1. Be₂Si₂As₃P (space group C2), O_P: r²SCAN with HSE06 band edges (0/+) CTL above the VBM 0.56 eV, (0/+) CTL below the CBM 1.04 eV, (−/0) CTL above the VBM 1.07 eV, (−/0) CTL below the CBM 0.53 eV